DFT results

## Al$_{7}$Au$_{3}$Ho (R$\bar{3}$c)
r2SCAN meta-GGA results
real part ε$_{1}$ of the complex permittivity for 633 nm light: 8.4
ε″(633 nm): 33

## La$_{8}$As$_{4}$P$_{3}$S (R$\bar{3}$m)
r2SCAN+rVV10 results
real part ε$_{1}$ of the complex permittivity for 633 nm light: 8.2
ε″(633 nm): 7.9

## AlGa$_{4}$In (C2/m)
r2SCAN meta-GGA results
real part ε$_{1}$ of the complex permittivity for 633 nm light: -44
ε″(633 nm): 35

## Ga$_{3}$PdNi$_{2}$Sc$_{3}$ (P$\bar{6}$2m)
r2SCAN meta-GGA results
real part ε$_{1}$ of the complex permittivity for 633 nm light: 8.5
ε″(633 nm): 23

## La$_{4}$SiAsTe$_{2}$ (P2/m)
r2SCAN+rVV10 results
real part ε$_{1}$ of the complex permittivity for 633 nm light: 6.5
ε″(633 nm): 5.4

## AgLiF$_{5}$ (I$\bar{4}$)
r2SCAN meta-GGA results
real part ε$_{1}$ of the complex permittivity for 633 nm light: 2.0
ε″(633 nm): 0.41

## Cu$_{2}$Ni$_{3}$La (Cmmm)
r2SCAN meta-GGA results
real part ε$_{1}$ of the complex permittivity for 633 nm light: -8.2
ε″(633 nm): 25

## InSnF6 (Fm-3m)
r2SCAN meta-GGA results
real part ε$_{1}$ of the complex permittivity for 633 nm light: 0.33
ε″(633 nm): 1.6

## SnMgCa$_{2}$ (Fm$\bar{3}$m)
r2SCAN meta-GGA results
real part ε$_{1}$ of the complex permittivity for 633 nm light: 3.1
ε″(633 nm): 17

## Ta$_{2}$TiC$_{2}$ (C2/c)
r2SCAN meta-GGA results
real part ε$_{1}$ of the complex permittivity for 633 nm light: 4.3
ε″(633 nm): 20

## Zn$_{3}$CaSi$_{2}$ (C2/m)
r2SCAN meta-GGA results
real part ε$_{1}$ of the complex permittivity for 633 nm light: 11
ε″(633 nm): 25

## Sn$_{3}$Pt$_{2}$MgBa$_{2}$ (Cm)
r2SCAN meta-GGA results
real part ε$_{1}$ of the complex permittivity for 633 nm light: 0.56
ε″(633 nm): 13